Computed values

[rev-vdW-DF2] SiH₂I₂* dissociation into SiHI₂* and H* on the Si-terminated (112) surface of tetragonal WSi₂ with 12.9 preadsorbed O atoms per nm², 1.24 nm² cell (remark: the surface itself rearranges; may include a further rebuilding of the surface): stretched Si-H bond length in the TS geometry (bond breaking) = 2.14 Å, transition-state imaginary-mode wavenumber with immobile slab atoms, sign dropped = 1032 cm^-1, net Bader charge of the adsorbate at the transition state = -0.33 e, ΔE_ZPE‡ for the forward reaction = -0.07 eV
[GGA-PBEsol] Zn/Hf(0001) (single adatom, B step, triangular microfacet) (remark: the same calculation in r2SCAN+rVV10 missed its lab check on barriers): migration barrier on the upper terrace, by hopping = 0.202 eV, Ed for hopping along the lower side of the step edge = 0.391 eV, step-descent barrier by hopping, from the upper step edge = 0.634 eV, excess energy of the hop-down transition state over the terrace-hop transition state = 0.484 eV, step-descent barrier by exchange, from the upper step edge = 0.582 eV, EES (exchange), descent saddle relative to terrace saddle = 0.432 eV
[rev-vdW-DF2] Hf(HN(CH3)2)(N(CH3)2)(NH2)Cp adsorbed on Hf/N-terminated HfN(100) (remark: this method missed its lab check; some starts fell apart, so it may be short-lived): E_form using solid Hf and CH₄, NH₃ and H₂ gases as references = 4.49 eV
[PBEsol on HSE06 geometries] monoclinic zirconia (P2₁/c), hydrogen-magnesium pair (Hᵢ–Mg_Zr), charge 0, spin 1/2, about C1 symmetry, nucleus: Zr with 7 O at 2.08 to 2.19 Å, 2.08 Å from the atom with the most spin (remark: this charge is never the stable one): quadrupole interaction constant eQV_zz/h for zirconium-91 = -35.4 MHz, local spin population from Voronoi analysis = -0.015 electrons
[r2SCAN with half a core hole] amorphous multicomponent oxide with In, Ga and Zn cations in a mole ratio of 1:3:6, O atom (of a hydroxyl; neighbours Ga at 1.89 Å (which has 4 O), Zn at 2.10 Å (5 O), Zn at 2.21 Å (4 O); H at 0.977 Å; 0.98 Å from the defect) at interstitial H (charge +1; as a hydroxyl; nearest metals Zn at 2.3 Å, Ga at 2.5 Å, Ga at 2.6 Å, Zn at 2.7 Å and Ga at 3.1 Å), 1 eV broadening, energy scale calibrated to ZnO's measured peak (remark: not checked against measurements; a learned potential made the glass): O K-edge peak absorption cross section (single peak) = 1.66 Mb
[HSE] rutile germanium dioxide (P4₂/mnm), substitutional silver impurity at the germanium site (AgGe), charge 0, spin 1/2, about D2h symmetry, nucleus: O with 2 Ge at 1.82 Å and 1 Ag at 2.05 Å, 2.05 Å from the atom with the most spin, mean of 2 alike: ¹⁷O principal hyperfine coupling constant (smallest in magnitude) = -84.5 MHz, intermediate-magnitude principal value of the ¹⁷O hyperfine tensor = -85.3 MHz, ¹⁷O principal hyperfine coupling constant (largest in magnitude) = -175 MHz, core contribution to the ¹⁷O Fermi contact term = 23.9 MHz
[HSE06 ΔSCF on r2SCAN+rVV10 geometries] α-cristobalite SiO2(101) with 4.9 OCH3 per nm², N atom (in C6H6N; bonded to H and C, and to C of the surface; accepting an H bond from O, donating an H bond to O) of reacted aniline (split into C7H9N (with CH3 from the slab, with no bond to the surface) and H (on O)), coverage 0.61 per nm² (remark: its lab check passed, but had no case like this; other products may be lower): EB(N 1s) (adsorbate-free surface E_vac = 0, calibrated to one experimental line) = 403.99 eV
[HSE] alpha-aluminum fluoride (R3̄c), substitutional bromine impurity at the fluorine site (BrF) (remark: the host's gap may be too narrow): (2+/+) CTL above the VBM = 1.95 eV, (2+/+) CTL below the CBM = 8.60 eV, (+/0) CTL above the VBM = 3.27 eV, (+/0) CTL below the CBM = 7.27 eV